When AgAuNi10 (space group C2/m) is calculated with LDA (remark: doubtful: it includes the strain energy of another functional's geometry), the energy of mixing ΔE_mix (reference states: AuNi5 and AgNi5, both in space group Cmmm) is -1.565 meV atom⁻¹.